We ran r²SCAN on Ag2Zn3Al7 (P2/m) and found that its DOS at the Fermi level is 0.31 per eV per atom.
When SrAg2GaAl (Imm2, No. 44) is calculated with r²SCAN, the DOS at the Fermi level is 0.34 per eV per atom.
We ran r²SCAN on Ti3NbC2 (R-3m, No. 166) and found that its DOS at the Fermi level is 0.74 per eV per atom.
We ran r²SCAN on MnPt2Zn (I4/mmm, No. 139) and found that its DOS at the Fermi level is 0.20 per eV per atom.
We ran r²SCAN on Mg2Ir2Si (Immm) and found that its DOS at the Fermi level is 0.37 per eV per atom.
We ran r²SCAN on CuAuSi2 (P2/m, No. 10) and found that its DOS at the Fermi level is 0.13 per eV per atom.
We ran r²SCAN on V4Ga3Al2 (C2/m, No. 12) and found that its DOS at the Fermi level is 0.29 per eV per atom.
We ran r²SCAN on Sr3Mg7Zn2 (R-3m, No. 166) and found that its DOS at the Fermi level is 0.61 per eV per atom.
We ran r²SCAN on Na4AuSn (Fmmm, No. 69) and found that its DOS at the Fermi level is 0.38 per eV per atom.
We ran r²SCAN on V6WMn2 (C2/m) and found that its DOS at the Fermi level is 0.74 per eV per atom.
We ran r²SCAN on Y8Al3Ge9 (C2/m, No. 12) and found that its DOS at the Fermi level is 0.43 per eV per atom.
We ran r²SCAN on WCoP (P21/m, No. 11) and found that its DOS at the Fermi level is 0.39 per eV per atom.
We ran r²SCAN on Rh2GaAl8 (C2/m, No. 12) and found that its DOS at the Fermi level is 0.24 per eV per atom.
We ran r²SCAN on Ba2PdO4 (I4/mmm) and found that its DOS at the Fermi level is 0.53 per eV per atom.
We ran r²SCAN on Sr2PtScO6 (Fm-3m, No. 225) and found that its DOS at the Fermi level is 0.38 per eV per atom.
We ran r²SCAN on MgMoRu2 (P4/mmm, No. 123) and found that its DOS at the Fermi level is 0.50 per eV per atom.